Calculations on a Zn atom (bonded to 3 O; 2.49 Å from the defect) at interstitial H (charge -1; as a hydroxyl; nearest metals Zn at 2.3 Å, Zn at 2.5 Å, Ga at 2.6 Å, Ga at 2.6 Å and Zn at 2.7 Å) in amorphous In-Ga-Zn-O (In:Ga:Zn = 1:3:6) with r2SCAN meta-GGA (remark: not checked against measurements; a learned potential made the glass; it may ionize in a larger cell; metals trap two of the electrons, and in HSE06 such forms are almost never as stable as charge +1; without the cell's charged background, about 0.2 eV higher per unit of positive charge; with the core hole its sign may differ) yield a Zn 1s binding energy shift without final-state effects, relative to the Zn average in the defect-free film of 0.45 eV and a Zn 1s binding energy shift in the initial-state approximation, relative to the same atom without the defect of -0.38 eV.
With r2SCAN meta-GGA, we obtain for a Zn atom (bonded to 5 O; 3.53 Å from the defect) at interstitial H (charge -1; as a hydroxyl; nearest metals Ga at 2.5 Å, Ga at 2.5 Å, In at 2.6 Å, In at 2.7 Å and In at 2.8 Å) in amorphous In-Ga-Zn-O (In:Ga:Zn = 4:1:1) (remark: not checked against measurements; a learned potential made the glass; the structure isn't a minimum in HSE06; metals trap two of the electrons, and in HSE06 such forms are almost never as stable as charge +1; without the cell's charged background, about 0.2 eV higher per unit of positive charge; with the core hole its sign may differ) a Zn 1s binding energy shift without final-state effects, relative to the Zn average in the defect-free film of 0.17 eV and a Zn 1s binding energy shift in the initial-state approximation, relative to the same atom without the defect of 0.14 eV.
Calculations on a Zn atom (neighbours O at 1.98, 2.02, 2.16 and 2.18 Å; H at 1.68 Å; nearest metal Ga at 2.75 Å; 1.68 Å from the defect) at interstitial H (charge -1; as H on metal; nearest metals Zn at 1.7 Å, Ga at 1.7 Å, Zn at 2.8 Å, Ga at 3.1 Å and Ga at 3.1 Å) in amorphous ternary oxide containing gallium and zinc in a mole ratio of 5 to 1 with r2SCAN meta-GGA (remark: not checked against measurements; a learned potential made the glass; usually not the lowest form at this charge; without the cell's charged background, about 0.2 eV higher per unit of positive charge; with the core hole its sign may differ) yield a Zn 1s binding energy shift without final-state effects, relative to the Zn average in the defect-free film of 0.08 eV and a Zn 1s binding energy shift in the initial-state approximation, relative to the same atom without the defect of -0.33 eV.
With r2SCAN meta-GGA, we obtain for a Zn atom (bonded to 4 O; 2.51 Å from the defect) at interstitial H (charge -1; as a hydroxyl; nearest metals Zn at 2.4 Å, Zn at 2.5 Å, Ga at 2.6 Å, Zn at 2.7 Å and Ga at 2.9 Å) in amorphous ternary oxide containing gallium and zinc in a mole ratio of 1 to 1 (remark: not checked against measurements; a learned potential made the glass; metals trap two of the electrons; without the cell's charged background, about 0.2 eV higher per unit of positive charge; with the core hole its sign may differ) a Zn 1s binding energy shift without final-state effects, relative to the Zn average in the defect-free film of -0.51 eV and a Zn 1s binding energy shift in the initial-state approximation, relative to the same atom without the defect of 0.00 eV.
With r2SCAN meta-GGA, we obtain for a Zn atom (with a share of the trapped electrons; neighbours O at 1.89, 2.02 and 2.09 Å; nearest metal In at 2.63 Å; 2.06 Å from the defect) at an O vacancy with one H 2.0 Å away (charge -1; as H on metal; the missing O was bonded to 1 In and 3 Zn; the metals nearest to the vacant site are In at 1.6 Å, Zn at 1.9 Å, Zn at 2.1 Å, Zn at 2.6 Å and Zn at 3.3 Å) in amorphous ternary oxide containing indium and zinc in a mole ratio of 1 to 1 (remark: not checked against measurements; a learned potential made the glass; it may ionize in a larger cell; metals trap two of the electrons, and in HSE06 such forms are almost never as stable as charge +1; without the cell's charged background, about 0.2 eV higher per unit of positive charge; with the core hole its sign may differ) a Zn 1s binding energy shift without final-state effects, relative to the Zn average in the defect-free film of 0.47 eV and a Zn 1s binding energy shift in the initial-state approximation, relative to the same atom without the defect of 0.41 eV.
With r2SCAN meta-GGA, we obtain for a Zn atom (neighbours O at 1.99, 2.00, 2.04, 2.10 and 2.29 Å; nearest metal Zn at 2.57 Å) in amorphous In-Zn oxide (In:Zn = 1:2) (defect-free, quenched sample 6) (remark: not checked against measurements; a learned potential made the glass) a Zn 1s binding energy shift without final-state effects, relative to the Zn average in the defect-free film of -0.04 eV.
With r2SCAN meta-GGA, we obtain for a Zn atom (bonded to 4 O and 1 H; to 5 O without the defect; 2.02 Å from the defect) at an O vacancy with one H 3.7 Å away (charge +1; as H on metal; the missing O was bonded to 3 In and 2 Zn; the metals nearest to the vacant site are Zn at 2.2 Å, In at 2.2 Å, In at 2.3 Å, In at 2.5 Å and Zn at 2.5 Å) in amorphous In-Ga-Zn-O (In:Ga:Zn = 2:1:3) (remark: not checked against measurements; a learned potential made the glass; without the cell's charged background, about 0.2 eV higher per unit of positive charge; with the core hole its sign may differ) a Zn 1s binding energy shift without final-state effects, relative to the Zn average in the defect-free film of 0.18 eV and a Zn 1s binding energy shift in the initial-state approximation, relative to the same atom without the defect of 0.23 eV.
Calculations on a Zn atom (bonded to 4 O; 3.51 Å from the defect) at an O vacancy holding two H (charge +2; as one H on metal and a hydroxyl; the missing O was bonded to 2 Ga and 2 Zn; nearest metals Ga at 1.7 Å, Ga at 2.3 Å, Zn at 2.4 Å, Zn at 2.5 Å and Ga at 3.5 Å) in amorphous ternary oxide containing gallium and zinc in a mole ratio of 2 to 1 with r2SCAN meta-GGA (remark: not checked against measurements; a learned potential made the glass; without the cell's charged background, about 0.2 eV higher per unit of positive charge; with the core hole its sign may differ) yield a Zn 1s binding energy shift without final-state effects, relative to the Zn average in the defect-free film of -0.14 eV and a Zn 1s binding energy shift in the initial-state approximation, relative to the same atom without the defect of -0.04 eV.